Pb2Ge5Si5 (Pm); DFT (PBEsol); mean distance d_avg of the 4 nearest atoms from the Pb site: 2.612 Å